Computed values

r²SCAN run on monoclinic Al3O6Y [C2/c] finished: calculated band gap = 5.25 eV
HSE run on monoclinic F56I8Xe7Zn [C2/m] finished: calculated band gap = 4.85 eV
an optimally tuned hybrid with spin-orbit coupling run on monoclinic ordered Mg0.8Zn0.2O [C2/m] finished: calculated band gap = 6.93 eV
HSE run on tetragonal Cd3O5Si [P4/nmm] finished: calculated band gap = 2.54 eV